Simulation summary

Sn3O4 (tritin tetroxide) (P21/c, No. 14), (100) biaxial strain, ε = +3% / rev-vdW-DF2 / energy relative to the unstrained cell: 11.94 meV/atom / mean in-plane stress, positive in tension: 3.824 GPa
Al10CuIr (Pmmm, No. 47), applied [010]–[001] shear of +6.75% / MACE-MPA-0 (machine-learned potential) / energy relative to the unstrained cell: 5.746 meV/atom / shear stress: 1.760 GPa
NiAs-type barium oxide, (11-20) biaxial strain, ε = -2.4% / WC / energy relative to the unstrained cell: 9.815 meV/atom / mean in-plane stress, positive in tension: -3.207 GPa
AlB2-type CrB2 (P6/mmm), +1.5% biaxial strain in the (0001) plane / PET-OMat-S (machine-learned potential) / energy relative to the unstrained cell: 5.756 meV/atom / mean in-plane stress, positive in tension: 8.141 GPa
cubic GaMn3 (Fm-3m, No. 225), (111) biaxial strain, ε = +3% / DFT-r2SCAN (remark: doubtful) / energy relative to the unstrained cell: 16.72 meV/atom / mean in-plane stress, positive in tension: 6.343 GPa
zinc-blende Si0.5Ge0.5, uniaxially strained by -1.2% along [001] / DFT-PBEsol / energy relative to the unstrained cell: 1.038 meV/atom / uniaxial stress, positive in tension: -1.290 GPa
Cs2I6Po (Fm-3m, No. 225), (110) biaxial strain, ε = +3% / DFT-r2SCAN / energy relative to the unstrained cell: 4.955 meV/atom / mean in-plane stress, positive in tension: 0.514 GPa
Te (tellurium) (P3121, No. 152), uniaxially strained by +1.2% along [0001] / DFT-r2SCAN / energy relative to the unstrained cell: 0.659 meV/atom / uniaxial stress, positive in tension: 0.482 GPa
Ga4Mn2RhRu5 (Cm, No. 8), (010) biaxial strain, ε = +2% / CHGNet 0.3.0 (machine-learned potential) (remark: not the ground state) / energy relative to the unstrained cell: 4.651 meV/atom / mean in-plane stress, positive in tension: 2.698 GPa
LaSeF (lanthanum fluoride selenide) (P63/mmc, No. 194), (0001) biaxial strain, ε = +2% / DFT-PBEsol / energy relative to the unstrained cell: 9.926 meV/atom / mean in-plane stress, positive in tension: 3.889 GPa
Fe4NiGa2 (R-3m), +0.75% biaxial strain in the (0001) plane / PET-OMat-S (machine-learned potential) / energy relative to the unstrained cell: 1.396 meV/atom / mean in-plane stress, positive in tension: 2.433 GPa
GaS (R-3m), +1.2% uniaxial strain along [11-20] / DFT (LDA) / energy relative to the unstrained cell: 0.899 meV/atom / uniaxial stress, positive in tension: 1.191 GPa / hole mass (harmonic mean over directions): 0.344 m_e
CaCu3O4 (Cmmm, No. 65), uniaxially strained by -0.5% along [010] / MACE-MPA-0 (machine-learned potential) / energy relative to the unstrained cell: 0.264 meV/atom / uniaxial stress, positive in tension: -1.373 GPa
AlLaS3 (R-3c, No. 167), uniaxially strained by +3% along [1-100] / PET-MAD-S 1.6 (machine-learned potential) / energy relative to the unstrained cell: 5.212 meV/atom / uniaxial stress, positive in tension: 2.832 GPa
SC16 gallium arsenide (Pa-3, No. 205), uniaxially strained by -4.5% along [111] / Tersoff (force field) / energy relative to the unstrained cell: 1.065 meV/atom / uniaxial stress, positive in tension: -0.532 GPa
cubic CsPbBr3 (Pm-3m), -4.5% uniaxial strain along [001] / PET-OMAD-S (machine-learned potential) / energy relative to the unstrained cell: 15.21 meV/atom / uniaxial stress, positive in tension: -2.893 GPa